Ca7Co4Sn13 in P4/m, #83; r2SCAN; average Bader volume of Ca: 14.8 Å3; average Bader volume of Co: 17.2 Å3; average Bader volume of Sn: 30.8 Å3
PaPuGe2O8 in I-4m2, #119; HSE06; theoretical band gap Eg: 1.86 eV
PdPtCu2 in Cmmm, #65; r2SCAN; resistivity × MFP, worst axis: 10.8 ×10⁻¹⁶ Ω m²
Rh2MnSi in P4/mmm; r2SCAN; ε″ (interband, 0.5 eV): 13; ε″ (interband, 0.75 eV): 19; ε″ (interband, 1 eV): 45; ε″ (interband, 1.25 eV): 31; ε″ (interband, 1.5 eV): 28; ε″ (interband, 2 eV): 29